Within LDA, ordered MoTaS₁.₅Te₂.₅ (P3m1) is found to have a density of states N(E) averaged over approximately E_F ± 0.4 eV of 0.485 states/eV per atom and a largest local magnetic moment (spin contribution) of 0.000 μB.
F₂OTi (C2/c) (lattice parameters set to VOF₂ values) was studied in r²SCAN, where its average nearest-neighbor distance equals 1.889 angstrom and its mean bond length between the Ti site and its 6 nearest neighbours equals 1.910 angstrom.
CaLaPb₂Pd₂ (P-3m1) was studied in MACE-MPA-0 (machine-learned potential), where its volume per atom equals 25.0 Å3/atom.
Ga4AlN2As3 (R3m) (+2% biaxial strain in the (0001) plane) was studied in PBEsol, where its volume per atom equals 18.2 Å3/atom.
Within HSE06+D3, Al₂Ca₂Te₅ (P-3m1) ((0001) plane strained biaxially by -1.6%) is found to have a calculated direct band gap of 1.194 eV, a ΔE vs. the undeformed cell of 4.032 meV/atom and a ⟨σ_∥⟩ (tension positive) of -1.232 GPa.
Cl₂HgO₂Pb₂ (C2/m) ((010) plane strained biaxially by +2.4%) was studied in DSH, where its strong-absorption edge at α = 10 × 10⁴ cm⁻¹ equals 4.551 eV, its R at 589 nm equals 13.54 %, its index of refraction at 589 nm equals 2.165, its absorption index k at 589 nm equals 0.000, its index of refraction at 193 nm equals 2.566 and its absorption index k at 193 nm equals 1.369.
Hg₄S₃Te₃Zn₂ (P3m1) (pressurized to 3 GPa) was studied in B3LYP, where its calculated energy gap equals 0.61 eV.
InPd₃Sn₂ (P-6m2) (pressurized to 1 GPa) was studied in r²SCAN, where its dilatation ΔV/V equals -0.864 %.
Co₆NiRh₄Ru (P-1) was studied in r²SCAN (remark: doubtful), where its volume per atom equals 12.3 Å3/atom.
FeCoPd4Ni5 (Cm) (+3% biaxial strain in the (001) plane) was studied in HSE06, where its calculated energy gap equals 0.00 eV.
Ge₃Li₄Sr (P4/mmm) was studied in HSE06, where its softest optical mode frequency at q = 0 (negative if unstable) equals 84.85 cm^-1.
Within optPBE-vdW, FLuO₃Sr₂ (P4/nmm) is found to have a hole conductivity effective mass (directional harmonic mean) of 1.343 mₑ.
HfSeTe₃V (Pm) (lattice parameters set to HfNbSeTe₃ values) was studied in rVV10, where its net magnetization equals 0.22 μB/atom.
Se₃SnSr (Pm-3m) was studied in HSE06, where its calculated energy gap equals 0.00 eV.
AlPbZnZr (Pmmm) was studied in GAM (remark: doubtful), where its mean Fermi speed equals 5.911 10⁵ m/s.
Within HSE06, Cr₇V (I4/mmm) (pressurized to 6 GPa) is found to have a density of states N(E) averaged over approximately E_F ± 0.2 eV of 0.422 states/eV per atom, a shear modulus (VRH average) of 142.0 GPa, a Hill-averaged Young's modulus of 369.7 GPa, an elastic constant C11 of 494.0 GPa, an elastic constant C12 of 273.4 GPa and an elastic constant C13 of 167.0 GPa.
Within RPA@r2SCAN, Co₅IrTaW (Amm2) is found to have a ΔE_f of -0.14 eV atom⁻¹.
AlB₂Sb₃ (P6₃mc) was studied in PBEsol, where its volume per atom equals 21.2 Å3/atom.
EuHgPb (P6₃mc) was studied in MACE-MPA-0 (machine-learned potential), where its ΔE_f equals -0.47 eV atom⁻¹.
V₅W₂ (R-3m) (lattice parameters set to Ta₅W₂ values) was studied in r2SCAN+SOC, where its density of states N(E) averaged over approximately E_F ± 0.2 eV equals 1.446 states/eV per atom.
CaCoNiSi₂ (P4₂/mmc) was studied in PBEsol, where its ΔE_f equals -0.67 eV atom⁻¹.
Within PBEsol, elpasolite Cs2NaYBr6 (Fm-3m) (-0.8% biaxial strain in the (001) plane) (remark: doubtful) is found to have a hole conductivity effective mass (directional harmonic mean) of 1.280 mₑ.
Within PBEsol, Ba₂LaO₆Ru (R-3) (+3% strain along [0001], no Poisson relaxation) is found to have a net magnetization of 0.30 μB/atom.
Within PET-OMat-S (machine-learned potential), AsCd₃Cl₃ (Pm) is found to have a ΔE_f of -0.85 eV atom⁻¹.